DFT results

With HSE06 hybrid DFT, we obtain for a (110)-oriented Ga$_2$AsBi surface [I$\bar{4}$2d] (film thickness 10.6 Å) an E$_{vac}$ − E$_{VBM}$ of 4.73 eV.
Calculations on a (001)-oriented CsAuSe$_3$ surface [C2/c] (film thickness 14.1 Å) with r2SCAN+SOC yield an E$_{vac}$ − E$_{VBM}$ of 5.08 eV.